Calculated properties

DFT-r2SCAN gives Sn on Al's site at the threading screw (c-type) dislocation in AlN in P63mc (Burgers vector [0001], line along [0001], lowest core structure found, one defect per 10.0 Å of line) a distance from Sn to its nearest atom (in the bulk, charge +1) of 2.03 Å and a Löwdin charge of Sn (in the bulk, charge +1) of 1.47 e.